Simulation summary

* diamond cubic Si [No. 227], substitutional aluminum neighboring a chromium interstitial defect (Al_Si–Cr_i), charge 0, spin 5/2, about C3v symmetry, nucleus: Si with 4 Si at 2.35 to 2.36 Å, 4.5 Å from the atom with the most spin, mean of 6 alike: DD-PBE0 on HSE06 geometries (remark: the isotropic part lacks core polarization) ²⁹Si isotropic hyperfine coupling constant -3.20 MHz, b(²⁹Si) (A∥ = a + 2b) -0.20 MHz